HSE06 run on m-HfO₂, tantalum-zirconium pair (TaHf–ZrHf), charge 0, spin 1/2, about C1 symmetry, nucleus: Hf with 7 O at 2.04 to 2.25 Å, 3.44 Å from the atom with the most spin finished: Voronoi spin population of the atom = 0.007 electrons, N_d↑ − N_d↓ in the atom's PAW sphere = 0.006 electrons